Calculated properties

homogeneous gas reaction in which TaH2Cl3 and SiH4 swap ligands to yield TaH3Cl2 and SiH3Cl
functional: ωB97X-D3(BJ)
r_Ta–H (new bond in product 1): 1.73 Å
MBO(Ta–H) for the new bond in the first product: 0.95
Hirshfeld stockholder charge on the first product's tantalum atom: 0.52 e
r_Si–Cl (new bond in product 2): 2.05 Å
second-product Mayer bond order for the newly created Si–Cl bond: 1.13
Hirshfeld charge on Si in the second product: 0.34 e

homogeneous gas reaction in which TaH2I3 and BH3 swap ligands to yield TaH3I2 and BH2I
functional: ωB97X-D3(BJ)
r_Ta–H (new bond in product 1): 1.72 Å
MBO(Ta–H) for the new bond in the first product: 0.95
Hirshfeld stockholder charge on the first product's tantalum atom: 0.38 e
r_B–I (new bond in product 2): 2.10 Å
second-product Mayer bond order for the newly created B–I bond: 1.36
Hirshfeld charge on B in the second product: 0.12 e

homogeneous gas reaction in which TaH(CH3)3Cl and BH3 swap ligands to yield TaH2(CH3)3 and BH2Cl
functional: ωB97X-D3(BJ)
r_Ta–H (new bond in product 1): 1.77 Å
MBO(Ta–H) for the new bond in the first product: 0.97
Hirshfeld stockholder charge on the first product's tantalum atom: 0.64 e

homogeneous gas reaction in which TaHCl4 and BH3 swap ligands to yield TaH2Cl3 and BH2Cl
functional: ωB97X-D3(BJ)
r_Ta–H (new bond in product 1): 1.74 Å
MBO(Ta–H) for the new bond in the first product: 0.98
Hirshfeld stockholder charge on the first product's tantalum atom: 0.57 e